DFT results

- ZrNbO4 in R-3m, #166, [11-20] axis strained uniaxially by -1.5%: PET-OMat-S (machine-learned potential) mean atomic volume 10.9 Å3/atom
- Al2GaNP2 in P3m1, #156: r²SCAN mean atomic volume 17.2 Å3/atom